Simulation summary

At the r²SCAN+rVV10 level, Ag2ZrTe3 (C2/m) shows a computed band-gap energy of 0.56 eV.

At the Boltzmann equation in r²SCAN+rVV10 level, VNaCs2O4 (P2_1/m) shows a ratio of coherence conductivity κ_c to total lattice thermal conductivity κ_L at 300 K (BTE with the r2SCAN functional) of 17.34 %, a max/min LTC anisotropy at 300 K (DFT-r2SCAN + BTE) of 1.24, a minimum over directions of the lattice thermal conductivity κ_l at 300 K from r2SCAN Boltzmann transport of 0.93 W/(m·K), a mean phonon Γ/ω at 300 K (r2SCAN BTE) of 4.97 % and an isotropically averaged lattice contribution to the thermal conductivity at 300 K (vdW-corrected r2SCAN) of 1.05 W/(m·K).

At the r²SCAN level, MnSe2O6 (P2_1/c) shows an enthalpy of formation of -1.20 eV/atom.

According to r²SCAN+rVV10, Zr3N4 (Pnma) (no spin) has a density of 6.67 g/cm^3 and a crystal binding energy relative to isolated atoms of 7.12 eV/atom. Measurements on Zr3N4 (cubic (c-Zr3N4), I-43d) find a density of 7.15 g/cm³.

At the anisotropic Eliashberg theory in r²SCAN level, ZrSc2N3 (P-3m1) (spin-orbit: if heavy) shows a T_c (anisotropic Eliashberg, r2SCAN, any SOC correction included) of 0.6 K.

According to r²SCAN+rVV10, the (112) surface of WYN2 (Pnma) has a WF of 3.95 eV.

At the r²SCAN level, InPd2O4 (I4_1/a) shows a computed band-gap energy of 0.00 eV.

At the r²SCAN level, Hg4SeS3 (Pmn2_1) shows a density of 7.54 g/cm^3, an E_hull (compound itself excluded from the hull) of 28 meV atom⁻¹, a crystal binding energy relative to isolated atoms of 1.87 eV/atom and an electronic density of states at the Fermi level N(E_F) of 0.00 per eV per atom.